Simulation summary

tetragonal CdPbBi2 [I-42d]; PBEsol; density of states within about 0.4 eV of the Fermi energy: 0.280 states/eV per atom; maximum zone-centre phonon frequency ω_max of the modelled cell: 131.7 cm-1
Mg2GaGe [C2]; AM05; density of states within about 0.4 eV of the Fermi energy: 0.234 states/eV per atom
YRu2GeP [I4mm]; PBEsol+SOC; density of states within about 0.4 eV of the Fermi energy: 0.395 states/eV per atom
cubic GeP2 [Pa-3], external pressure of 8 GPa; HSE06; density of states within about 0.4 eV of the Fermi energy: 0.145 states/eV per atom
hexagonal LaNi3Cu2 [P6/mmm]; r²SCAN (remark: doubtful: the average over energy may be far from the value at the Fermi level itself, and can even change the other way); density of states within about 0.4 eV of the Fermi energy: 0.639 states/eV per atom
Sc6CoNi3Zn2 [I4mm], +1.6% biaxial strain in the (001) plane, other dimensions held; TM; density of states within about 0.4 eV of the Fermi energy: 0.703 states/eV per atom
orthorhombic Hf2Sn [Fmmm]; TM; density of states within about 0.4 eV of the Fermi energy: 0.599 states/eV per atom
tetragonal AgPt [P4/mmm], (1,1) superlattice; optB86b-vdW; density of states within about 0.4 eV of the Fermi energy: 0.837 states/eV per atom; ħω_p (directional average): 6.768 eV; ħω_p,ab: 7.529 eV; ħω_p,c: 4.904 eV; orientationally averaged ρλ figure of merit: 8.613 10⁻¹⁶ Ω m²; basal-plane ρλ: 6.944 10⁻¹⁶ Ω m²